Calculated properties

manganese on the Al sublattice at the Σ3 (111)[1$\bar{1}$0] symmetric tilt grain boundary in RuAl with the CsCl structure, segregant areal density 1.62 nm^-2; r2SCAN (remark: not checked against measurements; the solute's site lies off the boundary plane); segregation energy at the most favourable site relative to the corresponding bulk RuAl site, negative if bound: 0.01 eV